Simulation summary

Formula  Symmetry  Case  Theory  Remark  Surface energy σ [J/m²]
Ga2In3P3Sb2  Cm, #8  (010) slab, 8.4 Å film  GGA-PBEsol  -  0.5
SnPb3Se4  I4/mmm, #139  (100) slab, 9.1 Å film  PET-OMat-S (machine-learned potential)  -  0.2
SrCoAsO6  P312  (11-20) surface, 9.7 Å film  GGA-PBEsol  -  0.8
InCuSrSe3  P21/m, #11  (010) slab, 6.1 Å film  r²SCAN  -  0.6
In4Hf3  P4/mbm, #127  (110) slab, 14.3 Å film  N12  doubtful: it includes the strain energy of another functional's geometry  1.1
GaB2As2Sb  Imm2, #44  (100) slab, 5.3 Å film  mBEEF  doubtful: it includes the strain energy of another functional's geometry  0.8
Ti2V2C3N  R-3m  (11-20) surface, 7.4 Å film  GGA-PBEsol  -  3.5
Sc2Te3  R-3c, #167  (0001) slab, 9.9 Å film  optPBE-vdW  doubtful: it includes the strain energy of another functional's geometry  0.1
La3PAs2  Immm  (001) surface, 12.9 Å film  WC  doubtful: it includes the strain energy of another functional's geometry  1.2
Ni3Mn  I4/mmm, #139  (100) slab, 7.0 Å film  GGA-PBEsol  -  2.6
Ga4ZnMg5  P4/mmm, #123  (110) slab, 9.3 Å film  GGA-PBEsol  doubtful: the cells may differ in a second way, such as a distortion that only some of them made, so their differences needn't come from the stated change  0.7
MgBaO2  Pnma, #62  (010) slab, 6.9 Å film  HISS  doubtful: it includes the strain energy of another functional's geometry  0.8
NiPtFe2  I-4m2, #119  (100) slab, 5.5 Å film  HSEsol  doubtful: it includes the strain energy of another functional's geometry  2.2
Pd2YGe2  I4/mmm, #139  (100) slab, 6.3 Å film  HSE  doubtful: it includes the strain energy of another functional's geometry  1.5
Pt2B  Fddd, #70  (010) slab, 6.4 Å film  MS1  doubtful: it includes the strain energy of another functional's geometry  1.7
BiRhCa  Pnma, #62  (100) slab, 3.6 Å film  PET-OMat-S (machine-learned potential)  -  0.6
In2Te  C2/m, #12  (110) slab, 12.4 Å film  rMS-RPBEl  doubtful: it includes the strain energy of another functional's geometry  0.2
Au2CaBaAs2  P-3m1, #164  (11-20) slab, 6.7 Å film  HSEsol+SOC  doubtful: it includes the strain energy of another functional's geometry  0.9
AgKCsSb  Ama2, #40  (110) slab, 5.1 Å film  HISS  doubtful: it includes the strain energy of another functional's geometry  0.3
Co2Y2Mg3  Cmmm, #65  (100) slab, 7.4 Å film  HSE  doubtful: it includes the strain energy of another functional's geometry  1.2
LaPSe  Pnma, #62  (010) slab, 11.6 Å film  GGA-PBEsol  -  1.0
Pd2MgCa2  Immm, #71  (100) slab, 6.5 Å film  GGA-PBEsol  -  1.0
Ni3CoRu2  P3m1, #156  (11-20) slab, 6.5 Å film  r²SCAN  doubtful: it includes the strain energy of another functional's geometry  2.5
RuO2  P42/mnm  (110) surface, 9.5 Å film  HSE  doubtful: it includes the strain energy of another functional's geometry  1.6